Calculations on Nb1 Pt2 Zn3 (P4/mmm) with HSE06 yield a density of states within about 0.2 eV of the Fermi energy of 0.215 states/eV per atom.